rev-vdW-DF2 on r2SCAN+rVV10 geometries predicts that the reaction Si-CH3 + CH3OH → Si-OCH3 + CH4 of one molecule with one Si-CH3 bond in porous organosilica glass (SiCOH) with Me/Si = 2/3 (simulation cell: Si27C18O45H54) (attack at the Si of one SiO3C1 unit, 1.84 Å bond taken as typical, leaving C attached to 3 H and 1 Si at 111°, 111° and 111° to this bond) (remark: the same calculation in r2SCAN+rVV10 missed its lab check on reaction energies; the glass is a bond-switching model) has a reaction energy (from the free gas and the empty glass, with the by-product removed to the gas, negative if favourable) of -1.12 eV.
r2SCAN+rVV10 predicts that the reaction B-N + HCl → B-Cl + H-N of one molecule with one B-N bond in sp²-bonded amorphous phase of BN (lowest among the bonds of this kind examined) (remark: this method missed its lab check on reaction energies; the glass is a bond-switching model) has a reaction energy (from the free gas and the empty glass, negative if favourable) of -2.53 eV.
RPBE//rev-vdW-DF2 gives the N2(a) → 2 N(a) step on a Mo5Si3(110) slab with Si termination (remark: not checked against measurements) a reaction energy (each species adsorbed separately) of -1.05 eV.
RPBE//rev-vdW-DF2 gives scission of surface-bound HCOOH into surface-bound HCO and OH on Ru(0001) predosed with Cl to 5.9 atoms/nm² (lateral cell area: 1.02 nm²) (remark: not checked against measurements) a reaction energy (each species adsorbed separately) of 0.42 eV.
rev-vdW-DF2 gives the reaction CpZrCl3* + AlH3* → CpZrCl2* + AlH3Cl* on the Al-terminated ZrAl3(110) surface (D0_23 structure) (remark: this method puts whole depositions too far uphill) a reaction energy (each species adsorbed separately) of -0.17 eV.
RPBE//rev-vdW-DF2 gives the reaction Rh(CO)* → Rh* + CO* on Si-terminated MnP-type RhSi(011) (axes b < a < c) precovered with 2.5 Cl per nm² (lateral cell area: 1.58 nm²) (remark: this method puts whole depositions too far uphill) a reaction energy (each species adsorbed separately) of 0.84 eV.
RPBE//r2SCAN+rVV10 predicts that the etch step *OH + *OH → *O + H2O(g) (H2O forming from OH and a neighbouring OH; once the site has reacted with 2 HCl) on bare bixbyite In2O3(111) slab (1.78 nm² slab model) (remark: not checked against measurements; the initial surface may have a lower form) has a reaction energy (to the separated products) of 1.91 eV.
RPBE//rev-vdW-DF2 gives WO(C2H4)Cl3* dissociation into WOCl3* and C2H4* on W(110) (remark: this method puts whole depositions too far uphill) a reaction energy (each species adsorbed separately) of -1.13 eV.
rev-vdW-DF2//r2SCAN+rVV10 gives the etch step (*Si)CH3 → *SiH + CH2(g) (CH2 leaving; once the site has reacted with 2 H2) on H-terminated 4H-SiC(000-1) (one H per surface C atom) (0.98 nm² slab model) (remark: r2SCAN+rVV10 missed its lab check on desorption; may include the relief of strain in an etched pit; on the hexagonally stacked one of this polytype's two terraces) a reaction energy (to the separated products) of 4.61 eV.
RPBE//r2SCAN+rVV10 predicts that the reaction CH3* + H* → CH4(g) (recombinative desorption) at two bonded surface atoms (Ga-CH3 and N-H) on otherwise clean GaN(10-10) surface with a lone Mg atom in the nearest same-kind top site that isn't bonded to the site (lateral cell area of 1.32 nm²) (remark: not checked against measurements) has a reaction energy (to the separated products) of 0.95 eV, a reaction energy (to the adsorbed products, before desorption) of 1.05 eV and a desorption energy of the gaseous product of -0.10 eV.
rev-vdW-DF2 predicts that splitting of chemisorbed CH3CH2NCH2 into adsorbed CH2CH2NCH2 and a hydrogen adatom on Al-terminated Ni2Al3(10-11) (remark: not checked against measurements) has a reaction energy (each species adsorbed separately) of 0.13 eV.
r2SCAN+rVV10 gives the etch step *TiI + *I → TiI2(g) (the Ti is an adatom, and takes I from the terrace) on (0001) surface of titanium carrying 3.4 I per nm² on the terrace (A = 1.19 nm² per surface cell) (remark: not checked against measurements; r2SCAN+rVV10's magnetism here may be an artefact; the product is barely a minimum) a reaction energy (to the adsorbed products, before desorption) of 0.03 eV.
optB88-vdW//rev-vdW-DF2 predicts that the decomposition of MoOI2* into MoOI* and I* over the Mo/Si-terminated (110) facet of MoSi2 in its tetragonal phase (remark: this method puts whole depositions too far uphill) has a reaction energy (each species adsorbed separately) of 0.36 eV.
RPBE//rev-vdW-DF2 gives the reaction Rh(EtCp)(chd)* + O* → Rh(chd)* + cyclo[C(CH2CH3)CH(O)CHCHCH]* on Rh(100) (chd: 1,3-cyclohexadiene) (remark: this method puts whole depositions too far uphill) a reaction energy (each species adsorbed separately) of -1.18 eV.
rev-vdW-DF2 predicts that the elementary step Ti(CH3)Cl* ⟶ TiCl* + CH3* on Al3Ti(110) (Al termination) precovered with 5.7 Al(CH3)/nm² (lateral cell area: 1.4 nm²) (remark: this method puts whole depositions too far uphill; the layer rearranges into a lower form than its reference; the layer has a lower arrangement that the search missed; the search may have missed a lower arrangement of the layer) has a reaction energy (each species adsorbed separately) of -0.10 eV.
RPBE//r2SCAN+rVV10 gives the ligand transfer F* + AlCl(CH3)2 → Cl* + AlF(CH3)2, which hands Cl to a top Pb atom (originally bonded to 7 F) on (111) crystal plane of beta-phase PbF2, as a surface (A = 1.35 nm² per surface cell) (remark: not checked against measurements; may include a rearrangement of the surface) a reaction energy (from the most strongly bound state found to the separated products) of 2.04 eV.
rev-vdW-DF2 gives the reaction AlH2(acac)* → AlH2* + acac* on Al/Cu-terminated η2-CuAl(001) (axes b < c < a) (acac: acetylacetonate) (remark: this method puts whole depositions too far uphill) a reaction energy (each species adsorbed separately) of 0.92 eV.
rev-vdW-DF2 predicts that the dissociation of adsorbed CH3CHCHC into adsorbed CH2CHCHC and H on Ni/Si-terminated NiSi(010) (b < a < c setting) (remark: not checked against measurements) has a reaction energy (each species adsorbed separately) of 0.03 eV.
rev-vdW-DF2 on r2SCAN+rVV10 geometries predicts that the reaction Zr-O + H2S → Zr-SH + H-O of one molecule with one Zr-O bond in ZrO2 (amorphous) (single reaction site picked for a low TS: breaking bond 2.01 Å, first shell of attacked Zr 6 O, first shell of leaving O 3 Zr, angles to the bond at leaving atom 99° and 151°) (remark: the same calculation in r2SCAN+rVV10 missed its lab check on reaction energies; a learned potential made the glass; other bonds change too; the search is unsure in glasses with a metal; the attacked bond doesn't fully break) has a reaction energy (from the free gas and the empty glass, negative if favourable) of 0.51 eV.
r2SCAN+rVV10//rev-vdW-DF2 gives Mo(CH3)Cl4* + H* -> MoCl4* + CH4* on Mo (111) (remark: this method puts whole depositions too far uphill) a reaction energy (each species adsorbed separately) of 0.56 eV.
r2SCAN+rVV10//rev-vdW-DF2 predicts that surface decomposition of Hf(CH3O)* to Hf* + CH3O* on the mixed Hf/N termination of HfN(100) (remark: this method puts whole depositions too far uphill) has a reaction energy (each species adsorbed separately) of 0.78 eV.
RPBE//rev-vdW-DF2 gives CH3CH(C)NCHCNC(CH)CH2* dissociation into CH3CH(C)NCHCNCCH2* and CH* on Ni(111) (remark: not checked against measurements) a reaction energy (each species adsorbed separately) of 0.12 eV.
RPBE//r2SCAN+rVV10 predicts that the etch step HCl(g) → Cl (on 2 Sr) + H (on 1 OH), with the surface's Sr-O parted (HCl splitting its H-Cl bond, starting over Sr and O) on hydroxylated SrO-ended tetragonal SrTiO3(001) slab, 3.3 nm⁻² OH bridging two Sr plus 3.3 nm⁻² lattice OH (A = 1.21 nm² per surface cell) (remark: not checked against measurements; the surface is metastable, as it has a lower form) has a reaction energy (from the separated reactants to the product) of -1.33 eV and an energy of the same dissociation (from the separated reactants to its lowest product found, which may be bonded otherwise than in the equation) of -1.45 eV.
optB88-vdW//rev-vdW-DF2 gives the reaction SiH3CH3* → CH3* + SiH3* on Si-terminated NbSi2(10-12) precovered with 7.8 CH3O per nm² (1.53 nm² cell) (remark: not checked against measurements; the surface itself rearranges; an adsorbed state may be short-lived; the layer rearranges into a higher form than its reference, and a lower one may exist) a reaction energy (each species adsorbed separately) of 0.98 eV.